First-principles data

We ran r2SCAN+rVV10 on monoclinic PbIn2NpBr8 in #10 and found that its nearest-neighbour Np–Br distance is 2.71 angstrom, its nearest-neighbour Pb–Br distance is 3.00 angstrom and its nearest-neighbour In–Br distance is 3.03 angstrom.